Calculated properties

* YNi₄B in P6/mmm: DFT (PBEsol) near-Fermi-level density of states (DOS, window half-width ≈ 0.4 eV) 0.558 states/eV per atom
* HfSiGe2 in R3m: WC average Fermi velocity 2.129 10⁵ m/s
* orthorhombic ZnSiN₂, +0.5% strain applied along the [100] axis: r2SCAN meta-GGA volume per atom 10.3 Å³/atom
* Cd₃FeCoO₆ in R3̄c: PBE+U maximum local spin moment 4.250 μ_B